## amorphous Ga2O3, O atom (bonded to 3 Ga at 1.91 to 1.94 Å), defect-free, quenched sample 5
r2SCAN with semicore states results
remark: such values missed their lab check; a learned potential made the glass
oxygen-17 quadrupolar coupling C_Q: 5.77 MHz

## 4H-SiC (P63mc), F on C's site next to Ge on Si's site, 4H polytype, charge +1, on the C site with 4 Si at 1.89 Å and the Si site with 4 C at 1.89 to 1.90 Å
r2SCAN meta-GGA results
Si Bader charge (one atom, 3.2 Å from the defect center): 2.78 e
Si Bader charge (mean of 2 atoms, 3.6 Å from defect centre): 2.78 e
q$_{Bader}$(C) at 3.6 Å from the defect centre (mean of 2 atoms, lower-valued of 2 distinct sets there): -2.78 e
net Bader charge of one carbon atom located 3.6 Å from the center of the defect, for the higher-valued of 2 kinds of site there: -2.70 e
Si Bader charge (one atom, 4.1 Å from the defect center): 2.78 e
Si Bader charge (one atom, 4.8 Å from the defect center): 2.75 e

## unsupported 8-cation-layer (011) slab cleaved from ferroelectric o-Hf$_{0.5}$Zr$_{0.5}$O$_{2}$ (Pca21), [001] polar axis, Hf and Zr on alternating atomic planes, H$_{2}$O adsorbed on both surfaces at 2 per 37 Å² each
r2SCAN+rVV10 results
remark: not checked against measurements; the bare film is only metastable; it may have no barrier to the lower form; sensitive to the arrangement of H; only metastable
IE shift vs. bare film (from bulk E$_{v}$, avg. of both faces): -0.38 eV

## reaction Rh(CH2CHCH2)(CO)2* → Rh(CH2CHCH)(CO)2* + H* on Si-terminated MnP-type RhSi(011) (axes b < a < c) precovered with 3.8 N(CH3)2 per nm², in-plane cell area 1.58 nm²
harmonic transition-state theory on RPBE//rev-vdW-DF2 results
remark: may be too fast, as any rise to the separated fragments isn't counted
log10 of the reactive sticking coefficient at 300 °C, neglecting site blocking by the layer: -30.5

## hexagonal La$_{2}$O$_{3}$(0001) hydroxylated to 10.0 OH groups/nm², C atom (bonded to O and 2 C) of intact adsorbed hexafluoroacetylacetone (enol), adsorbate coverage of 0.83 per nm²
r2SCAN ΔSCF on r2SCAN+rVV10 geometries results
remark: not checked against measurements; one of several forms of this termination; the surface is metastable, as it has a lower form; a bond of the surface opens
initial-state part of the C 1s shift (relative to C bonded to O and 2 C in gaseous Hhfac, 1.31, 1.36 and 1.52 Å from its heavy neighbours): -2.98 eV

## amorphous ternary oxide containing gallium and zinc in a mole ratio of 5 to 1, Ga atom (neighbours O at 1.87, 1.87 and 1.95 Å; H at 1.56 Å; nearest metal Ga at 3.03 Å; 1.56 Å from the defect) at an O vacancy holding one H (charge +1; as H on metal; the missing O was bonded to 2 Ga and 1 Zn; nearest metals Ga at 1.8 Å, Ga at 2.2 Å, Zn at 2.4 Å, Ga at 2.9 Å and Ga at 3.1 Å)
HSE06 ΔSCF on r2SCAN geometries results
remark: not checked against measurements; a learned potential made the glass; without the cell's charged background, about 0.2 eV higher per unit of positive charge
core-electron binding energy shift ΔCEBE of Ga 2p from the Ga mean in the defect-free film: 0.41 eV

## activated complex through which BBr$_{3}$ and SiH$_{2}$Cl$_{2}$ exchange ligands in the gas phase to form BHBr$_{2}$ and SiHBrCl$_{2}$, S = 0 pathway
ωB97X-D3(BJ) results
imaginary frequency magnitude: 121 cm-1
B–Si distance for the extra bond between the two reactants: 2.52 Å
Mayer bond order for the additional inter-reactant B-Si bond: 0.15
net charge of the first reactant fragment from Hirshfeld population analysis: -0.12 e

## the aqueous cleavage of the Si-O bond of SiF3-OSi(OH)2F (a cluster model of SiO2) by water (helped by H3PO4), 3 further explicit waters, etchant at 1 mol/L, associative path
ωB97M-V/SMD//B3LYP-D4 results
remark: this method missed its lab check; the change with temperature is unreliable; rough, as its top isn't a saddle
Gibbs energy of activation at 80 °C taken as the largest increase from the reactants or any preceding minimum on or off the reaction path: 50.8 kJ/mol
Gibbs energy of activation at 160 °C taken as the largest increase from the reactants or any preceding minimum on or off the reaction path: 68.5 kJ/mol

## hydroxylated α-Al2O3(0001), with 15.3 bridging OH per nm², reaction O-H* + AlMe2Cl → O-AlMe2* + HCl (first ligand exchange), 1.37 nm² cell
r2SCAN+rVV10 results
remark: not checked against measurements
adsorption energy E$_{ads}$ of the reactant (negative = exothermic): -2.05 eV
reaction energy after byproduct desorption, relative to the separated reactants: -0.36 eV
ΔE$_{rxn}$ (separated reactants → separated products, best site found): -0.67 eV
energy of the adsorbed products relative to the separated reactants, prior to desorption: -0.96 eV
energy of desorption of the volatile reaction product: 0.60 eV

## gaseous AlCl2(NEtMe), name: dichloro(ethylmethylamido)aluminium
G0W0@ωB97X-D3(BJ)//ωB97X-D3(BJ) results
remark: not checked against measurements
binding energy of occupied level 2, counted from the highest, with levels of like energy grouped: 11.8 eV
binding energy of occupied level 3, counted from the highest, with levels of like energy grouped: 12.1 eV
binding energy of occupied level 4, counted from the highest, with levels of like energy grouped: 12.4 eV
binding energy of occupied level 5, counted from the highest, with levels of like energy grouped: 12.6 eV
binding energy of occupied level 6, counted from the highest, with levels of like energy grouped: 12.9 eV
binding energy of occupied level 7, counted from the highest, with levels of like energy grouped: 13.3 eV

## amorphous ternary oxide containing indium and gallium in a mole ratio of 2 to 1, In atom (bonded to 6 O; to 7 O without the defect; 2.36 Å from the defect) at an O vacancy (charge 0; the missing O was bonded to 1 In and 2 Ga; nearest metals Ga at 1.7 Å, Ga at 2.0 Å, In at 2.4 Å, In at 2.9 Å and Ga at 3.7 Å)
LAK on r2SCAN geometries results
remark: such values missed their lab check, which had only other elements; a learned potential made the glass; it may ionize in a larger cell
quadrupole coupling constant C_Q of ¹¹⁵In: -179 MHz

## NH$_{4}$⁺-assisted cleavage by F⁻ of the Si–N bond in a Si(CH$_{3}$)$_{2}$(NH$_{2}$)-NHSiH$_{3}$ cluster representing SiCN in water, associative route in 1 M pre-associated etchant with 3 extra explicit solvent waters
r2SCAN-D4/SMD//B3LYP-D4 results
remark: this method missed its lab check; the change with temperature is unreliable; ωB97M-V's Si-N barriers are far below those from measured etch rates
log10 of the per-bond transition state theory rate in s⁻¹ at 80 °C with 1 M preformed etchant complex: 2.9

## Si(111):F with a single F on every topmost Si atom, surface F atom (bonded to Zr of the adsorbate; 0.1 Å above the adsorbate-free surface's top heavy atom) beside reacted ZrCl4 (split into Cl3FZr (with F from the slab, on F) and Cl (on Si)), adsorbate coverage of 0.87 per nm²
r2SCAN+rVV10 results
remark: an idealized termination; other products may be lower
F–Zr(ads) bond length: 1.95 Å

## TaCl$_{5}$* on Al$_{3}$Ta(110) (Al-terminated) with 17.2 H per nm² pre-adsorbed, in-plane cell area 1.4 nm²
rev-vdW-DF2 results
remark: this method missed its lab check on clean surfaces; the surface itself rearranges; it may split as it lands; the search may have missed a lower arrangement of the layer; may include a further rebuilding of the surface; it binds differently on the clean surface
ΔΔE_ads vs. clean surface (positive = weaker binding): 0.72 eV

## iron on the boron site in freestanding monolayer h-BN
r2SCAN+rVV10 results
remark: such values missed their lab check
E(+/0) - E$_{VBM}$: -0.22 eV
vacuum-referenced (+1/0) charge transition level: -6.26 eV
E(0/-) - E$_{VBM}$: 3.33 eV
vacuum-referenced (0/-1) charge transition level: -2.71 eV

## gaseous SbI, name: antimony monoiodide
G0W0@ωB97X-D3(BJ)//ωB97X-D3(BJ) results
remark: not checked against measurements
binding energy of occupied level 1, counted from the highest, with levels of like energy grouped: 8.3 eV
binding energy of occupied level 2, counted from the highest, with levels of like energy grouped: 10.1 eV
binding energy of occupied level 3, counted from the highest, with levels of like energy grouped: 10.7 eV
binding energy of occupied level 4, counted from the highest, with levels of like energy grouped: 11.2 eV
binding energy of occupied level 5, counted from the highest, with levels of like energy grouped: 15.6 eV
binding energy of occupied level 6, counted from the highest, with levels of like energy grouped: 17.2 eV

## gaseous Hf(NMe2)2(OH), name: bis(dimethylamido)(hydroxo)hafnium
G0W0@ωB97X-D3(BJ)//ωB97X-D3(BJ) results
remark: not checked against measurements
binding energy of occupied level 13, counted from the highest, with levels of like energy grouped: 15.4 eV
binding energy of occupied level 14, counted from the highest, with levels of like energy grouped: 15.8 eV
binding energy of occupied level 15, counted from the highest, with levels of like energy grouped: 16.5 eV
binding energy of occupied level 16, counted from the highest, with levels of like energy grouped: 19.8 eV
binding energy of occupied level 17, counted from the highest, with levels of like energy grouped: 22.7 eV
binding energy of occupied level 18, counted from the highest, with levels of like energy grouped: 27.0 eV

## gas-phase conversion of AlH(CH$_{3}$)I to AlHI$_{2}$ via protonolysis by HI with release of CH$_{4}$
PW6B95-D3(BJ)//ωB97X-D3(BJ) results
molar reaction enthalpy Δ$_{r}$H at T = 298 K: -145.3 kJ/mol

## HfO$_{2}$ in the antipolar orthorhombic Pbca structure with a non-compensated O vacancy content of 3.12% (per O site), lattice-matched to the (111) plane of the polar phase at +2% biaxial strain, in its own lowest-energy orientation, Hf$_{32}$O$_{62}$ supercell
DFT (PBEsol) results
remark: not checked against measurements
ΔE vs. polar Pca21 film: -9.1 meV per formula unit

## antiparallel bilayer of GaSe-type AlSe on SnS$_{2}$ in AbC BaaB stacking, anion positions in capital letters, lowest plane first, strained to remove the lattice mismatch
r2SCAN+rVV10 results
remark: not checked against measurements
E$_{VBM}$ relative to the top-surface vacuum level, at k = Γ + 0.34(K − Γ): -6.064 eV
VBM weight on layer 1 from the bottom: 6 %
VBM weight on layer 2 from the bottom: 94 %
E$_{CBM}$(M) − E$_{vac}$ (top side): -5.210 eV
wavefunction weight on layer 1 from the bottom at the conduction band edge E$_{c}$: 99 %
wavefunction weight on layer 2 from the bottom at the conduction band edge E$_{c}$: 1 %

## Nb single atom + V_S(top) + V_S(bottom), nearest pair, in free-standing 1T-TiS$_{2}$ monolayer
rev-vdW-DF2 on r2SCAN+rVV10 geometries results
remark: not checked against measurements; the empty opening is metastable; a trap on the path costs more to leave; assumes that the spin changes freely
through-plane migration barrier across the sheet from the landing site: 0.59 eV

## zirconium orthosilicate (I4$_{1}$/amd, No. 141), V$_\text{Zr}$-P$_\text{Si}$, charge 0, spin 1/2, about C1 symmetry, nucleus: O with 1 Si at 1.63 Å and 2 Zr at 2.13 to 2.33 Å, 2.76 Å from the atom with the most spin
HSE06 hybrid DFT results
remark: this charge is never the stable one; the sign means little, as η is near 1
C$_{Q}$(¹⁷O): 2.81 MHz
η$_{Q}$: 0.92

## Si3Ge (P-4m2) with Bi on 0.521% of the Si sites (1.9×10²⁰ cm⁻³), ordered alloy, periodic array of neutral dopants, site beside 2 Si and 2 Ge, at the undoped r2SCAN lattice, site symmetry mm2, no spin-orbit coupling
r2SCAN meta-GGA results
remark: not checked against measurements; another form is close in energy, and other methods may prefer it
ratio of doped to pristine band group velocity at the Fermi level, with supercell folding corrected for: 0.96
retained spectral weight (unfolded band, Fermi surface): 94 %
Bi-derived fraction of the band at the Fermi level E$_{F}$: 2.3 %
host band weight on the substitution site before doping (at the Fermi surface): 0.4 %

## bixbyite indium sesquioxide, Zr$_\text{In}$-Mg$_\text{In}$, most stable geometry for each charge state
HSEsol results
remark: the supercell may bias an open shell's anisotropy; not checked against measurements
minimum principal component of the elastic dipole tensor, charge state +1, Fermi level at the valence band maximum (positive for expansion): -6.8 eV
middle eigenvalue of the elastic dipole tensor, charge state +1, E$_{F}$ at the valence band maximum (positive for lattice expansion): -4.7 eV
maximum principal elastic dipole, charge +1, E$_{F}$ − E$_{VBM}$ = 0 (positive for expansion): -1.8 eV

## amorphous multicomponent oxide with In, Ga and Zn cations in a mole ratio of 2:2:1, O atom (of a hydroxyl; neighbours In at 2.16 Å (which has 5 O), In at 2.24 Å (6 O), In at 2.30 Å (6 O); H at 1.020 Å; 1.02 Å from the defect) at interstitial H (charge +1; as a hydroxyl; nearest metals In at 2.3 Å, In at 2.6 Å, In at 2.7 Å, In at 2.7 Å and Ga at 3.0 Å), broadening of 1 eV, energy axis shifted so the ZnO peak matches experiment
r2SCAN with a full core hole results
remark: not checked against measurements; a learned potential made the glass; includes a lasting rearrangement of the glass
O K-edge absorption cross section at the 1st of 3 peaks: 1.03 Mb
σ$_{peak}$ (O K-edge, 2nd of 3 peaks): 1.26 Mb
O K-edge XAS peak height (absolute cross section, 3rd of 3 peaks): 0.41 Mb

## an extra Sr atom in hydrogenated amorphous silicon, with 10% H, Fermi level at mid-gap
HSE06 on r2SCAN geometries results
remark: not checked against measurements; a learned potential made the glass; no lower charge was tried
charge state with the lowest formation energy: 0.00 e

## monoclinic zirconium oxide, Y$_\text{Zr}$-Cl$_\text{O}$, charge +1, spin 1/2, on the O site with 3 Zr at a mean 2.09 Å, about C1 symmetry, nucleus: Zr with 6 O at 2.02 to 2.30 Å and 1 Cl at 2.47 Å, 2.3 Å from the atom with the most spin
HSE06 hybrid DFT results
remark: this charge is never the stable one; the isotropic part is numerically unsure by about 3 MHz; the isotropic part lacks core polarization
⁹¹Zr Fermi contact term A$_{iso}$: 7.86 MHz

## aqueous-phase Si–N bond cleavage by H2O in the silicon nitride model cluster Si(NH$_{2}$)$_{3}$-NH$_{2}$, 1 M etchant, no further explicit water, associative path
r2SCAN-D4/SMD//B3LYP-D4 results
remark: this method missed its lab check; the change with temperature is unreliable; ωB97M-V's Si-N barriers are far below those from measured etch rates
log10 of the reaction rate per bond in 1/s from the Eyring equation for pure water at 80 °C: -1.6
log10 of the reaction rate per bond in 1/s from the Eyring equation for pure water at 160 °C: 0.3

## fragmentation of an isolated Cr(CO)$_{5}$(NH$_{3}$) molecule into Cr(CO)$_{4}$(NH$_{3}$)⁻ and CO upon electron attachment
r2SCAN-D4//ωB97X-D3(BJ) results
remark: not checked against measurements
thermodynamic threshold (T = 0 K): 0.32 eV

## cleavage of hydrogen from surface-bound AlH(CH$_{3}$)$_{2}$, with Al(CH$_{3}$)$_{2}$ and H both staying adsorbed, on NiAl(100) terminated by aluminum
harmonic transition-state theory on r2SCAN+rVV10//rev-vdW-DF2 results
remark: the same calculation in rev-vdW-DF2 missed its lab check on barriers
log₁₀ of the forward rate constant k$_{f}$ (s⁻¹) at 200 °C: 8.3
log₁₀ of the forward rate constant k$_{f}$ (s⁻¹) at 300 °C: 9.2
log₁₀ of the forward rate constant k$_{f}$ (s⁻¹) at 400 °C: 9.9
base-10 logarithm of the per-site reverse rate constant in s⁻¹ at 300 °C and unit coverages: 8.2
log10 of the reaction probability per gas-surface collision at 300 °C: 0.0

## amorphous In-Ga oxide (In:Ga = 1:5), O atom (bonded to 3 Ga; 3.82 Å from the defect) at interstitial H (charge +1; as a hydroxyl; nearest metals Ga at 2.3 Å, In at 2.4 Å, Ga at 2.5 Å, In at 2.7 Å and Ga at 2.8 Å)
r2SCAN meta-GGA results
remark: not checked against measurements; a learned potential made the glass; without the cell's charged background, about 0.2 eV higher per unit of positive charge; with the core hole its sign may differ
initial-state O 1s core-level binding energy shift relative to the O average in the defect-free film: 0.41 eV
initial-state O 1s core-level shift (CLS) from the same atom's binding energy in the pristine structure: 0.09 eV

## gallium(III) nitride, P$_\text{N}$-Ca$_\text{Ga}$, spin-polarized, total moment 1 μB at charge state +2 and 0 μB at charge state +1, not the lowest-energy structure but a metastable one at charge state +1
HISS results
remark: it has rearranged away from the named sites; one charge is never the lowest (negative U); such values missed their lab check
lattice relaxation energy in charge state +2, starting from the relaxed structure of charge state +1: 0.83 eV
S$_{HR}$ in charge state +2, from the geometry of charge state +1: 27
energy of the effective phonon mode at charge +2, 1D configuration coordinate for the +2/+1 transition: 27 meV
lattice relaxation energy in charge state +1, starting from the relaxed structure of charge state +2: 0.87 eV
S$_{HR}$ in charge state +1, from the geometry of charge state +2: 28
energy of the effective phonon mode at charge +1, 1D configuration coordinate for the +2/+1 transition: 27 meV